Computed values

| crystal | theory | remark | thermochemical threshold energy at 0 K [eV] |
|---|---|---|---|
| the gas-phase ion-pair formation e⁻ + WF3Cl2 → WF2Cl2⁺ + F⁻ + e⁻ | CCSD(T)//ωB97X-D3(BJ) | not checked against measurements | 9.68 |